First-principles data

## gaseous ZnH(OSiMe3), name: hydrido(trimethylsiloxo)zinc
binary-encounter-Bethe (BEB) theory on G0W0 levels//ωB97X-D3(BJ) results
remark: not checked against measurements
total electron-impact ionization cross section Q$_{ion}$(100 eV): 17.4 Å²
total electron-impact ionization cross section Q$_{ion}$(200 eV): 14.2 Å²
total electron-impact ionization cross section Q$_{ion}$(500 eV): 8.72 Å²
total electron-impact ionization cross section Q$_{ion}$(1000 eV): 5.43 Å²

## gaseous CF3CH=CHF, name: (E)-1,3,3,3-tetrafluoropropene
binary-encounter-Bethe (BEB) theory on G0W0 levels//ωB97X-D3(BJ) results
remark: not checked against measurements
total electron-impact ionization cross section Q$_{ion}$(100 eV): 10.1 Å²
total electron-impact ionization cross section Q$_{ion}$(200 eV): 9.07 Å²
total electron-impact ionization cross section Q$_{ion}$(500 eV): 5.90 Å²
total electron-impact ionization cross section Q$_{ion}$(1000 eV): 3.74 Å²

## gaseous PGMEA, name: 1-methoxy-2-propyl acetate
binary-encounter-Bethe (BEB) theory on G0W0 levels//ωB97X-D3(BJ) results
remark: not checked against measurements
total electron-impact ionization cross section Q$_{ion}$(100 eV): 20.4 Å²
total electron-impact ionization cross section Q$_{ion}$(200 eV): 16.8 Å²
total electron-impact ionization cross section Q$_{ion}$(500 eV): 10.1 Å²
total electron-impact ionization cross section Q$_{ion}$(1000 eV): 6.20 Å²

## gaseous AsCl2(OEt), name: dichloro(ethoxy)arsine
binary-encounter-Bethe (BEB) theory on G0W0 levels//ωB97X-D3(BJ) results
remark: not checked against measurements
total electron-impact ionization cross section Q$_{ion}$(100 eV): 17.2 Å²
total electron-impact ionization cross section Q$_{ion}$(200 eV): 13.5 Å²
total electron-impact ionization cross section Q$_{ion}$(500 eV): 7.81 Å²
total electron-impact ionization cross section Q$_{ion}$(1000 eV): 4.70 Å²